DFT results

CH3O/Mo(321), 1.11 nm² cell by RPBE//rev-vdW-DF2 → adlayer energy of formation normalized per adsorbate, 11.7 adsorbates per nm², reference gases CH4, H2O and H2 1.12 eV
an adlayer of CH3C on Si-terminated C49-TiSi2(021) (axes a < c < b), 1.36 nm² cell by rev-vdW-DF2 (remark: not checked against measurements; the surface itself rearranges) → mean formation energy per adsorbate at 8.8 per nm², against CH4(g) and H2(g) 2.27 eV, mean formation energy per adsorbate at 11.1 per nm², against CH4(g) and H2(g) 2.61 eV
adlayer of MoCp on Si-terminated hexagonal MoSi2(10-11), 1.78 nm² cell by RPBE//rev-vdW-DF2 (remark: not checked against measurements; the surface itself rearranges) → average formation energy per adsorbate with respect to solid Mo, CH4 gas and H2 gas, 3.4 adsorbates/nm² 6.03 eV, average formation energy per adsorbate with respect to solid Mo, CH4 gas and H2 gas, 4.5 adsorbates/nm² 6.88 eV